Formula	Space group	System	measured	Method	Remark	Result
TiMoN2	P-6m2	Sb substituting for Mo, 11.1% Sb	-	PBEsol	-	length of lattice vector a 2.861 Å; unit-cell parameter c 5.531 Å; average distance from the dopant site to its 6 nearest neighbors 2.277 Å; relative change in volume per atom 1.748 %
(010) orthorhombic CrFeB2 surface	Pmc21, orthorhombic	4.1 Å thick film	-	PBEsol	doubtful	mean density of states in a window of roughly ±0.2 eV centred on EF 0.751 states/eV per atom; spin polarization P close to the Fermi level 29.03 %; maximum local spin moment 1.966 μ_B
trigonal HfTaNbC3	P3m1, trigonal	-	-	rev-vdW-DF2	-	mean density of states in a window of roughly ±0.4 eV centred on EF 0.292 states/eV per atom
monoclinic Sb2S3	C2/m, monoclinic	nanosheet, layer count 1	-	PBE+D3(BJ)	-	⟨dNN⟩ 2.503 Å; thickness d from the bottommost to the topmost atom 6.652 Å; length of lattice vector a 3.785 Å; unit-cell parameter b 13.95 Å
trigonal In2GaAs2Sb	P3m1, trigonal	-	-	PET-OMAD-S (machine-learned potential)	-	atomic volume 28.4 Å³/atom
orthorhombic ordered Mg0.5Cd0.5S0.75Se0.25	Cmmm, orthorhombic	neutral oxygen interstitial (O_i), 32-atom supercell at -1% (010) epitaxial strain, {001} in tetragonal indexing	-	LDA	-	computed widest gap in the density of states around EF 0.653 eV; computed E_LUMO − E_HOMO 0.653 eV
(11-20) rhombohedral GaBNSb surface	R3m, rhombohedral	7.0 Å thick film	-	PBE	doubtful: it includes the strain energy of another functional's geometry	surface energy per unit area 0.30 J m-2
tetragonal CoPtAl2	P4/mmm, tetragonal	iron atom occupying a cobalt lattice site (Fe_Co), 1/8 substitution	-	PBEsol	-	length of lattice vector a 2.961 Å; unit-cell parameter c 5.851 Å; average distance from the dopant site to its 8 nearest neighbors 2.476 Å; relative change in volume per atom -0.119 %
(11-20) trigonal ordered Mg0.5Zn0.5Te surface	P3m1, trigonal	11.0 Å thick film	-	PBEsol+D3(BJ)	-	computed bandgap energy 2.08 eV
monoclinic ordered Si0.75Ge0.25PBr	C2, monoclinic	-	-	PBE	doubtful: it includes the strain energy of another functional's geometry	formation energy referenced to the Ima2 phases of SiPBr and GePBr -10.82 meV/atom
triclinic SnSiGeO6	P1, triclinic	-	-	PBEsol	-	computed widest gap in the density of states around EF 3.041 eV; computed E_LUMO − E_HOMO 3.041 eV
Sb4SSe5	-	neutral Se vacancy (site 2 of 3) in a sheet, 20-atom cell, from the pure elements	-	TPSS	doubtful: it includes the strain energy of another functional's geometry	ΔEf 1.33 eV
tetragonal Ta2Si	I4/mcm, tetragonal	scandium atom occupying a tantalum lattice site (Sc_Ta), 1/16 substitution	-	PBE	-	mean density of states in a window of roughly ±0.4 eV centred on EF 0.595 states/eV per atom
211 MAX phase V2AlC	-	tin atom occupying an aluminum lattice site (Sn_Al), 1/8 substitution	-	PW91	-	mean density of states in a window of roughly ±0.4 eV centred on EF 0.580 states/eV per atom
(100) anti-Ruddlesden-Popper Sr4Sb2O surface	-	9.9 Å thick film	-	PBEsol	-	surface energy per unit area 0.76 J m-2
CoNiCu	I4mm	(110) surface, 5.3 Å film	-	PBE	-	mean density of states in a window of roughly ±0.2 eV centred on EF 1.217 states/eV per atom; spin polarization P close to the Fermi level -72.92 %; maximum local spin moment 1.873 μ_B
Si5C	-	(11-20) surface slab, film thickness ~7 Å, {110}-oriented with respect to the parent cubic axes	-	PBE	-	length of lattice vector a 6.267 Å; unit-cell parameter b 9.025 Å; ⟨dNN⟩ 2.109 Å; thickness d from the bottommost to the topmost atom 6.470 Å
MnAlGe	-	(100) film, about 8 Å thick, with Hf for the outermost Mn	-	PBEsol	-	mean density of states in a window of roughly ±0.2 eV centred on EF 0.517 states/eV per atom; spin polarization P close to the Fermi level -11.92 %; maximum local spin moment 2.116 μ_B
(11-20) rhombohedral PbSn surface	R-3m, rhombohedral	8.5 Å thick film	-	PBE	doubtful: it includes the strain energy of another functional's geometry	surface energy per unit area 0.34 J m-2
PbTe	-	(001) film, about 10 Å thick, with Cd for the outermost Pb	-	revPBE	doubtful	mean density of states in a window of roughly ±0.2 eV centred on EF 0.425 states/eV per atom
trigonal Zn3SiSe	P3m1, trigonal	nanosheet, layer count 1	-	r²SCAN+rVV10	-	computed bandgap energy 0.00 eV
tetragonal TiSnO4	I41/a, tetragonal	-	-	PBEsol	-	calculated density 6.001 g/cm^3; ⟨dNN⟩ 1.898 Å; length of lattice vector a 4.914 Å; unit-cell parameter c 10.57 Å; average distance d_avg from Sn to the 8 nearest atoms 2.206 Å
(010) orthorhombic BiSeCl surface	Pnma, orthorhombic	6.2 Å thick film	-	LDA	-	E_vac − E_VBM 6.01 eV
GeHfN2O	Cm	-	-	HSE06	-	computed bandgap energy 4.02 eV
(111) cubic HfRh3 surface	Pm-3m, cubic	9.1 Å thick film	-	PET-OMat-S (machine-learned potential)	-	surface energy per unit area 1.93 J m-2
(100) tetragonal Cd2ZnS2Se surface	I-4m2, tetragonal	8.1 Å thick film	-	PBE+D3	doubtful: it includes the strain energy of another functional's geometry	surface energy per unit area 0.52 J m-2
monoclinic ordered Hf0.5Zr0.5GeO4	Pm, monoclinic	-	-	MACE-MPA-0 (machine-learned potential)	-	E_f -2.58 eV per atom
B2 MnZn	Pm-3m	Cd substituting for Zn, 1 in 16	-	optB86b-vdW	-	mean density of states in a window of roughly ±0.4 eV centred on EF 0.656 states/eV per atom; total spin moment per cell 0.000 μ_B; maximum local spin moment 3.322 μ_B
(100) orthorhombic ordered Mg0.2Cd0.8S0.2Se0.8 surface	Imm2, orthorhombic	6.4 Å thick film	-	PBE+D3	doubtful: it includes the strain energy of another functional's geometry	surface energy per unit area 0.60 J m-2
rock-salt NaBr	-	-	band gap = 7.5 eV (NaCl structure)	HSE06	-	computed bandgap energy 5.28 eV
tetragonal Ga4BiSb3	I4mm, tetragonal	-	-	PBE	-	mean density of states in a window of roughly ±0.4 eV centred on EF 0.358 states/eV per atom; shear modulus (VRH average) 9.19 GPa; polycrystalline Young's modulus (Hill) 24.72 GPa; highest Γ-point phonon frequency of the simulation cell 180.5 cm-1; formation energy referenced to the P4/nmm phases of GaBi and GaSb 1.767 meV/atom; Hill-averaged Poisson ratio 0.345
(010) orthorhombic Ti3MoCN surface	Imm2, orthorhombic	6.3 Å thick film	-	PBEsol	-	mean density of states in a window of roughly ±0.2 eV centred on EF 0.632 states/eV per atom